First-principles data

Within r2SCAN on a learned potential's paths, migration of the Sr interstitial in rock-salt strontium oxide in Fm$\bar{3}$m (ion charge: 2, path: the easiest) is found to have an activation barrier for hopping of 0.47 eV. Within DFT-r2SCAN, a LaPtSi$_2$(0 0 1) slab in Cmcm (top layer LaPtSi$_2$, then LaPtSi$_2$) is found to have a direction-averaged surface stress (tensile positive) of 2.0 N/m. Si incorporated on the Al sublattice in ZnGaAlO$_4$ in Imma was studied in r2SCAN with HSE06 band edges, where its (1+/0) thermodynamic transition level above the valence band edge equals 5.05 eV and its donor ionization energy (1+/0) equals 0.05 eV. Within DFT-r2SCAN, a spinel MgRh$_2$O$_4$(1 0 0) slab (top layer half a plane of Mg, then 2 O) is found to have an average surface formation energy of 1.65 J m-2, an occupied surface-state level above the bulk VBM of 0.38 eV, a depth of empty surface states below the conduction band minimum of 0.65 eV and a mean surface stress (f$_{xx}$ + f$_{yy}$)/2 (tension positive) of 1.3 N/m. Mg incorporated on the In sublattice in CuPt-ordered InGaP$_2$ was studied in DFT-HSE06, where its acceptor ionization energy (0/1−) equals 0.04 eV and its (0/1−) thermodynamic transition level below the conduction band edge equals 1.45 eV. Within DFT-r2SCAN, the random-alloy phase of Y$_{0.5}$Gd$_{0.5}$AlO$_3$ in Pnma is found to have a site-averaged size of the atomic-sphere spin moment on gadolinium of 6.86 Bohr magnetons. Within r2SCAN with HSE06 band edges, Co on Ba's site in rhombohedral BaTiO3 in R3m is found to have an emission FWHM at 300 K for electron capture in charge state +1 of 0.63 eV. F incorporated on the O sublattice in As$_2$SO$_6$ in P2$_1$2$_1$2 (4c position, (x, y, z) = (0.09, 0.24, 0.87)) was studied in DFT-HSE06 (remark: further charges may be stable), where its (1+/0) thermodynamic transition level above the valence band edge equals 3.11 eV, its donor ionization energy (1+/0) equals 2.68 eV, its acceptor ionization energy (0/1−) equals 3.14 eV and its (0/1−) thermodynamic transition level below the conduction band edge equals 2.66 eV. Within DFT-HSE06, Ba vacancy in Ba2MgSi2O7 in P-421m (remark: further charges may be stable) is found to have a (1−/2−) thermodynamic transition level above the valence band edge of 1.34 eV and a (1−/2−) thermodynamic transition level below the conduction band edge of 4.92 eV. Within DFT-r2SCAN, a LaRu$_2$B$_2$(1 1 1) slab in Fddd (top layer La, then B) is found to have a surface formation energy of 1.62 J m-2. a GdZnAsO(1 0 2) slab in P4/nmm (top layer ZnO, then As) was studied in DFT-r2SCAN, where its occupied surface-state level above the bulk VBM equals 0.32 eV and its direction-averaged surface stress (tensile positive) equals 1.3 N/m. La incorporated on the Ca sublattice in calcium indate (CaIn$_2$O$_4$) in Fd$\bar{3}$m was studied in DFT-HSE06 (remark: further charges may be stable), where its (1+/0) thermodynamic transition level above the valence band edge equals 3.51 eV and its donor ionization energy (1+/0) equals 0.05 eV. Zr incorporated on the Pr sublattice in BaPr$_2$Sc$_2$O$_7$ in P4$_2$/mnm was studied in r2SCAN with HSE06 band edges, where its zero-phonon energy for hole capture at a centre of charge 0 equals 4.78 eV, its lattice relaxation energy for hole capture by the 0 charge state equals 1.16 eV, its ⟨ħω⟩ (h⁺ capture, initial q = 0) equals 58 meV, its lower bound on the Huang–Rhys factor S for hole capture in charge state 0 equals 20.0, its classical barrier ΔE$_b$ for non-radiative hole capture in the 0 charge state equals 2.84 eV and its vertical emission energy for radiative hole capture by the 0 state equals 3.62 eV. Within r2SCAN+rVV10, a SrMg$_2$As$_2$(10$\bar{1}$1) slab in P$\bar{3}$m1 (top layer Mg, then As) is found to have a direction-averaged surface stress (tensile positive) of 0.5 N/m. Cl incorporated on the O sublattice in Hf$_3$ZrO$_8$ in P1 (Wyckoff position 1a (0.34, 0.64, 0.6)) was studied in DFT-HSE06 (remark: further charges may be stable), where its (1+/1−) thermodynamic transition level above the valence band edge equals 5.15 eV and its (1+/1−) thermodynamic transition level below the conduction band edge equals 0.63 eV. The (0 1 0) face of NaNpO$_2$(CO$_3$) in Pmn2$_1$ (top layer NaO$_2$, then O) was studied in DFT-r2SCAN, where its theoretical surface gap equals 0.85 eV.